formula & space group & functional & remark & magnetic moment per atom [μB/atom] \\
\hline
Au4Mg3Ta3W2 & P4mm & DFT-r2SCAN & - & 0.00 \\
AsBiSb & P-3m1 & r2SCAN+rVV10 & - & 0.00 \\
Al2Ca3Si6Sr & P-3m1 & DFT-r2SCAN & - & 0.00 \\
AlCa2Fe6O24TaTi6 & R-3 & r2SCAN+U & the magnetic order is undecided & 0.60 \\
In2LiPt & Fm-3m & r2SCAN+rVV10 & - & 0.00 \\
B2CNd & R-3m & DFT-r2SCAN & 4f moments left out & 0.00 \\
GeN2Sr & P2_1/c & DFT-HSE06 & - & 0.00 \\
Si2Te3 & P63/mmc & vdW-DF-cx & - & 0.00 \\
GeORa3 & P6_3/mmc & r2SCAN+rVV10 & - & 0.00 \\
Se3SiY4 & Pm-3m & DFT-r2SCAN & - & 0.00 \\
AlBr3H8O8Zn3 & P-1 & r2SCAN+rVV10 & - & 0.00 \\
Bi2Gd2O12Ti3 & Pc & r2SCAN+U & - & 0.00 \\